α-cristobalite SiO2(101) with 4.9 single silanols per nm², band of the torsion of OH bonded to Si (mixed with the bend of OH bonded to Hf; one mode per cell) at the reacting site after the step O-Hf(C5H5)(OH)2* + H2O → O-Hf(OH)3* + CpH (earlier: HfCp(NMe2)3 binds at O-H and loses NMe2 as HNMe2, then H2O replaces the grafted group's NMe2 with OH, releasing HNMe2 (twice)), 1.6 nm² cell by rev-vdW-DF2 (remark: such values missed their lab check in r2SCAN+rVV10; the product may have lower forms) => harmonic vibrational wavenumber ν̃ 910 cm^-1
Ga1 In1 O4 Zn1 (P2/m), pair made of substitutional Al on the Ga site and a Ga vacancy defect, Ga and Zn ordered in rows, charge -3, C1 symmetry, local vibrational mode: the highest of 2 found about its light atoms, mainly a stretch of O-Al by RPBE at r2SCAN's lattice (remark: its lab check passed, but had no case like this) => ω_harm 797 cm^-1